Calculated properties

Hf(NO3)4 adsorbed on a full inhibitor layer of acetic acid (bound by AcOH + OH* → C2H3O2* + H2O; 6.7 per nm²) on amorphous HfO2 film surface with an areal OH density of 6.7/nm² (in-plane cell area 1.19 nm²) was studied in r²SCAN+rVV10 (remark: one patch of a glass that a learned potential made), where its minimum Hf(molecule)–O(inhibitor) distance equals 2.11 Å, its h(Hf) of the precursor above the uppermost heavy atom of the unperturbed layer equals 1.2 Å and its sum of the Bader net atomic charges over the adsorbed molecule equals -0.16 e.